Crystal, Symmetry, System, lab value, Method, Remark, Surface energy [J/m2]
B31 nickel monosilicide(100) surface, -, 13.0 Å thick, -, PBEsol, doubtful: it includes the strain energy of another functional's geometry, 2.4
hexagonal close-packed iridium(10-10) surface, -, 14.1 Å thick, -, PBEsol, -, 2.7
Ti2SiGe3, P2/c, "(001) surface, 6.5 Å film", -, PET-MAD-S 1.6 (machine-learned potential), -, 1.6
GeMoSi(110) surface, No. 107, 6.9 Å thick, -, PBEsol, doubtful: it includes the strain energy of another functional's geometry, 2.2
MnPdTe2(11-20) surface, No. 164, 8.3 Å thick, -, PW91, doubtful: it includes the strain energy of another functional's geometry, 0.4
alpha-quartz SiO2, P3221, "(0001) surface, 5.5 Å film", "SiO2 (quartz, P3121): mean surface energy 0.78 J/m² (powder)", PET-OMat-S (machine-learned potential), -, 2.2
palladium monosilicide (PdSi), No. 198, "(001) face, 4.8 Å thick", -, MACE-MPA-0 (machine-learned potential), -, 0.7
AgCuAu2Sn2, Immm, "(100) surface, 4.0 Å film", -, PET-OMat-S (machine-learned potential), -, 0.6
S2Se3TeZn6(100) surface, No. 5, 6.0 Å thick, -, PBEsol, -, 0.5
NiAsSe, P213, "(001) surface, 5.9 Å film", -, r2SCAN, doubtful: it includes the strain energy of another functional's geometry, 0.6
Mo2Nb2W(10-11) surface, No. 166, 11.3 Å thick, -, PBEsol, -, 3.4
rutile molybdenum dioxide(100) surface, No. 136, 9.3 Å thick, -, SevenNet-0 (machine-learned potential), -, 1.2
rocksalt vanadium carbide(001) surface, -, 14.4 Å thick, VC (Fm-3m): mean surface energy 1.35 J/m², r2SCAN, doubtful: it includes the strain energy of another functional's geometry, 1.3
rhombohedral bismuth(11-20) surface, No. 166, 9.2 Å thick, "Bi (phase not stated): mean surface energy 0.55 J/m² (523 K, approximate value)", PBE, -, 0.3
cesium hexafluoroarsenate (CsAsF6), No. 148, "(11-20) face, 7.4 Å thick", -, r2SCAN, -, 0.1
N5NbTi4(100) surface, No. 87, 6.8 Å thick, -, PET-MAD-S 1.6 (machine-learned potential), -, 1.8
ordered Mg0.2Cd0.4Zn0.4Te(010) surface, No. 44, 6.7 Å thick, -, SevenNet-l3i5 (machine-learned potential), -, 0.2
ordered Mg0.5Zn0.5O(10-10) surface, No. 166, 4.4 Å thick, -, MACE-MPA-0+D3(BJ) (machine-learned potential), -, 2.3
CoMoTi(010) surface, No. 46, 8.8 Å thick, -, EAM (force field), -, 2.1
rocksalt magnesium oxide(110) surface, -, 9.0 Å thick, MgO (Fm-3m): mean surface energy 1 J/m² (298 K), PBEsol+D3(BJ), -, 3.0
AlGa2In3P6(100) surface, No. 5, 12.0 Å thick, -, PBEsol, -, 0.7
AlAsAuBr(010) surface, No. 9, 22.8 Å thick, -, r2SCAN+D4, doubtful: it includes the strain energy of another functional's geometry, 0.4
Al6LuTh(11-20) surface, No. 187, 15.7 Å thick, -, PBEsol, -, 1.5
ordered In0.8Ga0.2As0.4Sb0.6(010) surface, No. 8, 4.4 Å thick, -, PBEsol, -, 0.4
fluorite-type CoSi2, Fm-3m, "(111) surface, 18.4 Å film", -, PBEsol, -, 1.7
Si4TaTi(110) surface, No. 12, 6.8 Å thick, -, r2SCAN, doubtful: it includes the strain energy of another functional's geometry, 1.9
Au2Mn(001) surface, No. 139, 12.9 Å thick, -, PBE, doubtful: it includes the strain energy of another functional's geometry, 1.2
Hf3Zr2TiN6, C2/m, "(100) surface, 9.5 Å film", -, PBEsol, -, 2.9
rutile GeO2, P42/mnm, "(001) surface, 7.2 Å film", -, AM05, doubtful: it includes the strain energy of another functional's geometry, 2.2
ordered Mg0.5Zn0.5Se(11-20) surface, No. 156, 6.2 Å thick, -, PBE, -, 0.4
antifluorite lithium telluride(111) surface, -, 3.7 Å thick, -, LDA, doubtful: it includes the strain energy of another functional's geometry, 0.4
Ag2CO3, P21/m, "(001) surface, 14.8 Å film", -, rSCAN, doubtful: it includes the strain energy of another functional's geometry, 0.5